DFT results

Q: What does PBEsol give for polar orthorhombic HfO2 (space group 29) with a cation-site Ce fraction of 25% (stress-free, one quasi-random Hf24Ce8O64 cell, single domain, axis 1 the long one and 3 along the polarization as counted from fluorite) (remark: not checked against measurements)?
A: The elastic constant C44 is 75 GPa, the elastic constant C55 is 69 GPa and the elastic constant C66 is 98 GPa.

Q: What does r²SCAN give for cation-codoped polar orthorhombic HfO2 containing Ga (12.5% of cation sites) and Ta (12.5% of cation sites) (stress-free, one quasi-random Hf24Ga4Ta4O64 cell, single domain, axis 1 the long one and 3 along the polarization as counted from fluorite) (remark: not checked against measurements; the polar phase is strongly distorted)?
A: The elastic constant C44 is 75 GPa, the elastic constant C55 is 22 GPa and the elastic constant C66 is 77 GPa.

Task: estimate the r²SCAN+rVV10 result for Sr-doped ferroelectric ZrO2 (Pca21, 6.25% cation substitution, 3.12% of O sites vacant for charge compensation) with dopants filling adjacent (001) cation planes one after another (stress-free, Zr30Sr2O62 cell, single domain, axis 1 the long one and 3 along the polarization as counted from fluorite) (remark: not checked against measurements).
Answer: elastic constant C44 75 GPa, elastic constant C55 68 GPa and elastic constant C66 96 GPa

Q: What does r²SCAN+rVV10 give for polar Pca2₁ Hf0.5Zr0.5O2 containing Ga on 6.25% of cation sites together with compensating O-site vacancies on 1.56% of O sites ((001) film at -2% biaxial strain, one quasi-random Hf15Zr15Ga2O63 cell, single domain, axis 1 the long one and 3 along the polarization as counted from fluorite) (remark: not checked against measurements)?
A: The elastic constant C44 is 80 GPa, the elastic constant C55 is 82 GPa and the elastic constant C66 is 128 GPa.

Q: What does r²SCAN give for polar Pca2₁ Hf0.5Zr0.5O2 containing Pb on 9.38% of cation sites together with compensating O-site vacancies on 4.69% of O sites (stress-free, one quasi-random Zr15Hf14Pb3O61 cell, single domain, axis 1 the long one and 3 along the polarization as counted from fluorite) (remark: not checked against measurements)?
A: The elastic constant C44 is 76 GPa, the elastic constant C55 is 63 GPa and the elastic constant C66 is 86 GPa.

Q: What does r²SCAN+rVV10 give for polar orthorhombic HfO2 (space group 29) with a cation-site Ti fraction of 6.25% ((111) film at -3% biaxial strain, one quasi-random Hf30Ti2O64 cell, single domain, axis 1 the long one and 3 along the polarization as counted from fluorite) (remark: not checked against measurements)?
A: The elastic constant C44 is 100 GPa, the elastic constant C55 is 111 GPa and the elastic constant C66 is 154 GPa.

Task: estimate the r²SCAN+rVV10 result for polar orthorhombic ZrO2 (space group 29) with a cation-site Te fraction of 6.25% (stress-free, one quasi-random Zr30Te2O64 cell, single domain, axis 1 the long one and 3 along the polarization as counted from fluorite) (remark: not checked against measurements).
Answer: elastic constant C44 87 GPa, elastic constant C55 89 GPa and elastic constant C66 118 GPa

Task: estimate the LDA result for polar Pca2₁ ZrO2 containing Lu on 6.25% of cation sites together with compensating O-site vacancies on 1.56% of O sites ((001) film at 0% biaxial strain, one quasi-random Zr30Lu2O63 cell, single domain, axis 1 the long one and 3 along the polarization as counted from fluorite) (remark: not checked against measurements).
Answer: elastic constant C44 81 GPa, elastic constant C55 83 GPa and elastic constant C66 116 GPa

Task: estimate the PBEsol result for polar orthorhombic ZrO2 (space group 29) with a cation-site Ge fraction of 6.25% ((111) film at -2% biaxial strain, one quasi-random Zr30Ge2O64 cell, single domain, axis 1 the long one and 3 along the polarization as counted from fluorite) (remark: not checked against measurements).
Answer: elastic constant C44 75 GPa, elastic constant C55 55 GPa and elastic constant C66 103 GPa

Q: What does r²SCAN give for polar Pca2₁ ZrO2 containing Al on 6.25% of cation sites together with compensating O-site vacancies on 1.56% of O sites (stress-free, one quasi-random Zr30Al2O63 cell, single domain, axis 1 the long one and 3 along the polarization as counted from fluorite) (remark: not checked against measurements)?
A: The elastic constant C44 is 68 GPa, the elastic constant C55 is 49 GPa and the elastic constant C66 is 87 GPa.

Task: estimate the r²SCAN+rVV10 result for polar Pca2₁ ZrO2 containing Ba on 3.12% of cation sites together with compensating O-site vacancies on 1.56% of O sites (stress-free, one quasi-random Zr31BaO63 cell, single domain, axis 1 the long one and 3 along the polarization as counted from fluorite) (remark: not checked against measurements).
Answer: elastic constant C44 85 GPa, elastic constant C55 83 GPa and elastic constant C66 113 GPa

Q: What does LDA give for polar Pca2₁ HfO2 containing Co on 3.12% of cation sites together with compensating O-site vacancies on 1.56% of O sites (stress-free, one quasi-random Hf31CoO63 cell, single domain, axis 1 the long one and 3 along the polarization as counted from fluorite) (remark: not checked against measurements; the gap is narrow, which makes responses unsure)?
A: The elastic constant C44 is 89 GPa, the elastic constant C55 is 91 GPa and the elastic constant C66 is 131 GPa.